Ga3Zn4La [P4/mmm, No. 123] was studied in r²SCAN, where its minimum Ga–Ga interatomic distance equals 2.45 Å, its minimum Zn–Ga interatomic distance equals 2.55 Å and its minimum La–Ga interatomic distance equals 3.28 Å.
Within r²SCAN, ZrSi2 [P6222, No. 180] is found to have a minimum Si–Si interatomic distance of 2.67 Å and a minimum Zr–Si interatomic distance of 2.74 Å.
Within r2SCAN+U, Ti2MnBa3O8 [P-3m1, No. 164] is found to have a minimum Ti–O interatomic distance of 1.78 Å, a minimum Mn–O interatomic distance of 2.20 Å and a minimum Ba–O interatomic distance of 2.46 Å.
W2Cs3NCl10 [I4/mmm, No. 139] was studied in r2SCAN+U+rVV10, where its minimum W–N interatomic distance equals 1.84 Å, its minimum W–Cl interatomic distance equals 2.37 Å and its minimum Cs–Cl interatomic distance equals 3.43 Å.